Within r2SCAN-D4//ωB97X-D3(BJ), the gas-phase reaction MoOF4 + Si(OH)(NH2)3 → MoO(OSi(NH2)3)F3 + HF (second reactant: a molecular model of a silanol on nitride; surface modeled: silicon nitride) (remark: not checked against measurements) is found to have an enthalpy barrier at 298 K with respect to the free reactants on the singlet potential energy surface of -12.5 kJ mol⁻¹. the gas-phase silylation reaction InCl₃ + SiH₄ → In(SiH₃)Cl₂ + HCl was studied in CCSD(T)//ωB97X-D3(BJ) (remark: not checked against measurements; its basis overbinds saddles with such heavy atoms, so the barrier is probably too low), where its enthalpy barrier at 298 K with respect to the free reactants on the singlet potential energy surface equals 138.8 kJ mol⁻¹. Within PBE0-D3(BJ), the gas-phase reaction Al(CH3CH(CH2)CH3)2(EtCp) → Al(CH3CH(CH2)CH3)(EtCp)(CH3) + CH3CHCH2 (remark: the same calculation in ωB97M-V missed its lab check on main-group barriers; a bond opens before this saddle, over an unknown barrier) is found to have an activation enthalpy of an individual reaction step at 298 K of 176.5 kJ mol⁻¹ and an activation entropy of an individual reaction step at 298 K and 1 bar of -8 J/(mol K). the gas-phase reaction AlH2(Me-amd) → AlH + HMe-amd (HMe-amd: N,N'-dimethylacetamidine, Me-amd: N,N'-dimethylacetamidinate) was studied in PBE0-D3(BJ) (remark: the same calculation in ωB97M-V missed its lab check on main-group barriers; the saddle lies below the separated products; a bond opens before this saddle, over an unknown barrier), where its activation enthalpy of an individual reaction step at 298 K equals 250.7 kJ mol⁻¹ and its activation entropy of an individual reaction step at 298 K and 1 bar equals -5 J/(mol K). Within PW6B95-D3(BJ)//ωB97X-D3(BJ), the gas-phase reaction HN(CH3)2 + cyclo[OSiH2OSiH2] → CH3N(CH3)SiH2OSiH2OH (second reactant: a molecular model of a siloxane ring of two Si; surface modeled: silica) (remark: not checked against measurements) is found to have an enthalpy barrier at 298 K with respect to the free reactants on the singlet potential energy surface of 8.9 kJ mol⁻¹. Within CCSD(T)//PBE0-D3(BJ), the gas-phase reaction Ge(OEt)4 → GeH(OEt)3 + MeCHO (remark: not checked against measurements) is found to have a single-step barrier height in enthalpy at 298 K of 261.6 kJ mol⁻¹. the gas-phase reaction Ir(acac)(cod) → Ir(CH3)(cod) + CH3C(O)CHCO (acac: acetylacetonate, cod: 1,5-cyclooctadiene) was studied in CCSD(T)//PBE0-D3(BJ) (remark: the same calculation in ωB97M-V missed its lab check on main-group barriers; the saddle lies below the separated products; a bond opens before this saddle, over an unknown barrier), where its activation enthalpy of an individual reaction step at 298 K equals 171.8 kJ mol⁻¹. the gas-phase reaction Ru(chd)(CO)2 + Si(OH)3(Si(OH)3) → Ru(Si(OH)3)2(chd)(CO)2 (second reactant: a molecular model of an oxygen vacancy, which is an Si-Si bond; surface modeled: silica; chd: 1,3-cyclohexadiene) was studied in PBE0-D3(BJ)//ωB97X-D3(BJ) (remark: not checked against measurements), where its enthalpy barrier at 298 K with respect to the free reactants on the singlet potential energy surface equals -18.7 kJ mol⁻¹. the gas-phase reaction Zn(OMe)2 + HF → ZnF(OMe) + MeOH was studied in CCSD(T)//PBE0-D3(BJ) (remark: not checked against measurements; the saddle lies below the separated products; the reactants first form a complex; the barrier from the reactants' complex may be much higher), where its enthalpy of activation, ΔH‡, at T = 298 K for a single step, with separated reactants as the zero of enthalpy equals -50.9 kJ mol⁻¹. Within r2SCAN+rVV10//PBE0-D3(BJ), the gas-phase reaction Al(CH3CH(CH2)CH3)2(CH3O) → Al(CH3CH(CH2)CH3)(CH3O)(CH3) + CH3CHCH2 (remark: the same calculation in ωB97M-V missed its lab check on main-group barriers) is found to have an activation enthalpy of an individual reaction step at 298 K of 135.4 kJ mol⁻¹. the gas-phase reaction AlH(CH3)Cl → AlCl + CH4 was studied in CCSD(T)//PBE0-D3(BJ) (remark: the same calculation in ωB97M-V missed its lab check on main-group barriers), where its activation enthalpy of an individual reaction step at 298 K equals 331.6 kJ mol⁻¹. Within CCSD(T)//PBE0-D3(BJ), the gas-phase reaction Ge(NEt2)2 → Ge(NHEt)(NEt2) + C2H4 (remark: not checked against measurements) is found to have a single-step barrier height in enthalpy at 298 K of 264.4 kJ mol⁻¹. Within CCSD(T)//PBE0-D3(BJ), the gas-phase reaction Si5H12 + HF → Si(SiH3)3F + SiH4 (remark: not checked against measurements; the barrier from the reactants' complex may be much higher) is found to have an enthalpy of activation, ΔH‡, at T = 298 K for a single step, with separated reactants as the zero of enthalpy of 178.8 kJ mol⁻¹. the gas-phase reaction SiH3(NHEt) → SiH3(NH2) + C2H4 was studied in ωB97M(2)//PBE0-D3(BJ) (remark: not checked against measurements), where its single-step barrier height in enthalpy at 298 K equals 298.3 kJ mol⁻¹. the gas-phase abstraction pathway from MoF₅ + H to MoF₄ + HF was studied in CCSD(T)//ωB97X-D3(BJ) (remark: the same calculation in ωB97M-V missed its lab check on activation energies; its basis overbinds saddles with such heavy atoms, so the barrier is probably too low), where its activation enthalpy at 298 K relative to the separated reactants on the triplet surface equals 38.3 kJ mol⁻¹. Within r2SCAN-D4//ωB97X-D3(BJ), the formation of VH(SiH₃O)Cl₃ from VOCl₃ and SiH₄ via gas-phase addition (remark: not checked against measurements) is found to have an enthalpy barrier at 298 K with respect to the free reactants on the singlet potential energy surface of 98.9 kJ mol⁻¹.